Task: estimate the r2SCAN+rVV10 result for a Cl atom (bonded to Si) of intact adsorbed SiH2Cl2 on clean a-Al$_2$O$_3$ slab (surface coverage 0.90 nm⁻²) (remark: one small patch, and a learned potential made the glass; at best metastable, as a reacted form is lower).
Answer: internuclear distance of the chlorine-silicon bond 2.03 Å and height along the surface normal, measured from the adsorbate-free slab's topmost heavy atom 3.7 Å